Calculated properties

r2SCAN+rVV10 predicts that LuYH2ClI3 [P3m1, no. 156] (1:1 superlattice) has an effective mass of electrons of 0.93 m0. DFT (LDA) predicts that AgAuF4 [Pmmn] (2 + 2 superlattice) has a density of electronic states g(E) within roughly 0.4 eV on either side of the Fermi level of 0.599 states/eV per atom. PET-OMat-S (machine-learned potential) gives InTlCu2Se4 [I-4, no. 82] (1:1 superlattice) a θD^el of 199.2 K. DFT (LDA) predicts that GaAl2Co2 [P-3m1, no. 164] has a density of electronic states g(E) within roughly 0.4 eV on either side of the Fermi level of 0.732 states/eV per atom. DFT-PBEsol predicts that InGa2P2Sb [Imm2] has a density of electronic states g(E) within roughly 0.4 eV on either side of the Fermi level of 0.050 states/eV per atom. DFT-PBEsol gives RbBrF [I4/mmm, no. 139] an E_f of -1.9 eV atom⁻¹. DFT-HSE06 predicts that HoCsS2 [R-3m] (remark: not the ground state) has a calculated band gap of 3.0 eV. DFT (LDA) predicts that TaIrRhZn [I-4m2] (remark: doubtful: it includes the strain energy of another functional's geometry) has an E_f of -0.6 eV atom⁻¹.